DFT results

In2Ga3As2Bi3 (space group Imm2, orthorhombic) | WC | D(E) averaged from about 0.2 eV below to about 0.2 eV above E_F: 0.098 states/eV per atom
Co3Ru2Cu2 (space group C2/m) | GGA-PBEsol | formation energy: 0.2 eV atom⁻¹
Mo2Sr2NO5 (space group P4/mmm, tetragonal) | r2SCAN+rVV10 | formation energy: -2.5 eV atom⁻¹
MnFe4Al3 (space group P4/mmm), -1% uniaxial strain along [001] | GGA-PBEsol | unit cell dimension a: 2.813 Å | lattice parameter c: 11.27 Å | mass density: 6.688 g/cm^3 | ⟨d_NN⟩: 2.418 Å | minimum first-shell distance around Fe: 2.386 Å | longest Fe bond length in the first coordination shell: 2.899 Å